Simulation summary

InVWO7 (R3) / DFT (r2SCAN) / net magnetic moment: 0.00 μB per atom
cubic ZnGaAl6 (Fm-3m) / DFT (r2SCAN) / density: 3.89 g/cm³ / energy above competing phases: 49 meV/atom / cohesive energy: 3.18 eV/atom / states at Fermi level: 0.30 per eV per atom
tetragonal TbCo2B2 (I4/mmm) / DFT (PBE) / density: 8.30 g/cm³ / energy above competing phases: -61 meV/atom / states at Fermi level: 0.32 per eV per atom
orthorhombic AgAuIn2Te4 (Pbam) / r2SCAN+rVV10 / bulk modulus: 24 GPa
orthorhombic Lu4Os3Ga5 (Amm2) / DFT (PBE) / net magnetic moment: 0.00 μB per atom
tetragonal SrLa2Ti2O7 (I4/mmm) / DFT (r2SCAN) / formation energy: -3.44 eV per atom
PaNTe (Pmmn) / r2SCAN+rVV10 / density: 7.89 g/cm³ / energy above competing phases: 349 meV/atom / cohesive energy: 6.17 eV/atom
orthorhombic LiMn3O3F (Amm2) / r2SCAN+U / net magnetic moment: 0.00 μB per atom
monoclinic AgI4Br5 (C2) / hybrid DFT (HSE06) / calculated band gap: 1.76 eV
tetragonal Mg4Mn2SiO8 (I4/mmm) / r2SCAN+U / formation energy: -2.73 eV per atom
orthorhombic K3InP2 (Ibam) / hybrid DFT (HSE06) / calculated least direct gap: 1.57 eV
orthorhombic RbAs (P2_12_12_1) / DFT (PBE) / calculated band gap: 0.59 eV
orthorhombic Li7Mn5As6 (C222) / DFT (r2SCAN) / volume: 18.2 Å³ per atom
rhombohedral CsZn2(BO3)Cl2 (R32) / hybrid DFT (HSE06) / calculated band gap: 5.70 eV
CuS2 (Pnma), no spin / DFT (r2SCAN) / formation energy: -0.11 eV per atom
orthorhombic AgMnCl3 (Cmc2_1) / r2SCAN+rVV10 / volume: 22.9 Å³ per atom
orthorhombic LiNiPtO4 (Imma) / r2SCAN+U / formation energy: -1.23 eV per atom
γ-In2Se3 (P61) / DD-r2SCANH with spin-orbit coupling / excess of the least direct gap over the band gap by DD-r2SCANH: 0.00 eV
α-B2O3 (P3121), no spin / r2SCAN+rVV10 / density: 2.61 g/cm³ / cohesive energy: 6.81 eV/atom [expt.: B2O3 (B2O3-I (hexagonal), P3121): density = 2.56 g/cm³; B2O3 (hexagonal, P3121): cohesive energy = 6.4718 eV per atom (0 K)]
orthorhombic Li3B3N4 (Pbcm) / r2SCANh / calculated band gap: 3.36 eV
tetragonal MnAl2Te4 (I-42m), transition: Néel / r2SCAN+rVV10 fit to orders / Curie-Weiss temperature by the fit to orders: -55 K
hexagonal Yb3Mg3Al2Sn (P-62m) / DFT (r2SCAN) / bulk modulus: 46 GPa
monoclinic Zn3H2Cl4 (C2) / DFT (r2SCAN) / volume: 21.5 Å³ per atom
orthorhombic CsBiOF2 (Pnma) / hybrid DFT (HSE06) / calculated least direct gap: 4.60 eV
PaUO5 (Pmma) / r2SCAN+rVV10 / mean voltage with Li down to 0.05 V: 0.43 V / capacity for Li down to 0.05 V: 488 mAh/g / change of volume with Li down to 0.05 V: 45 %
NaOH (Cm) / r2SCAN+rVV10 / net magnetic moment: 0.00 μB per atom
tetragonal LiNi4CuSi2 (P4/mmm) / DFT (r2SCAN) / net magnetic moment: 0.00 μB per atom
cubic Ti2FeCo3Si2 (Pn-3m) / DFT (r2SCAN) / volume: 11.6 Å³ per atom
orthorhombic TaRhB (Pnma) / DFT (PBE) / volume: 12.4 Å³ per atom
CoCrO(PO4) (C2/m) / r2SCAN+U / largest atomic moment: 2.49 μB / magnetisation: 0.00 T / lead of parallel spins over the best other order: -33 meV per magnetic atom
hexagonal mercuric fluoride (P-6m2) / G0W0 from r2SCAN (with r2SCAN's spin-orbit coupling added) / calculated least direct gap by G0W0 with spin-orbit coupling: 2.21 eV / calculated excess of the least direct gap over the band gap by G0W0 with spin-orbit coupling: 0.00 eV
tetragonal europium oxyiodide (P4/nmm) / DFT (r2SCAN) (remark: the magnetic order is undecided) / largest atomic moment: 6.05 μB / magnetisation: 0.90 T / size of the spin polarisation at Fermi level: 98 % / lead of parallel spins over the best other order: 1 meV per magnetic atom